DFT results

When ZnPb4SSe4 in Imm2 is calculated with TASK, the electron effective mass is 0.26 m0.
When monoclinic ScNbO₄ in No. 12 is calculated with r2SCAN meta-GGA, the electron effective mass is 1.03 m0.
When rhombohedral PbB₂GeO₆ in No. 148 is calculated with DFT (PBEsol), the electron effective mass is 0.57 m0.
We ran r2SCAN meta-GGA on tetragonal Hg₂SiS₄ in No. 82 and found that its electron effective mass is 0.24 m0.
When monoclinic Sn₂Si₅Ge in No. 6 is calculated with HSE06 hybrid DFT (remark: doubtful), the electron effective mass is 0.25 m0.
When orthorhombic HfSi₂GeO₈ in No. 35 is calculated with mBJ, the electron effective mass is 0.47 m0.
When tetragonal NaHSeO₄ in No. 82 is calculated with r2SCAN meta-GGA, the electron effective mass is 0.53 m0.
We ran DFT (PBEsol) on monoclinic Ag₂CdSiSe₃Te in No. 8 (remark: doubtful: the gap is so narrow that the bands may be inverted) and found that its electron effective mass is 0.06 m0.
When RbAu2PS4 in I222 is calculated with r2SCAN-L (remark: doubtful), the electron effective mass is 0.38 m0.
When hexagonal NaAlAsH in No. 186 is calculated with rSCAN, the electron effective mass is 0.34 m0.
When tetragonal Sr₂Ca₄GeO₈ in No. 139 is calculated with r2SCAN+D3(BJ)-ATM, the electron effective mass is 0.41 m0.
When Cu2GaScTe4 in I-4 is calculated with DFT-LDA, the electron effective mass is 0.54 m0.